[DFT-PBE] TiAgGa₂ intermetallic (Fm3̄m): longitudinal speed of sound in a polycrystal = 3.871 km/s, transverse speed of sound in a polycrystal = 1.412 km/s, elastic Debye temperature = 186.5 K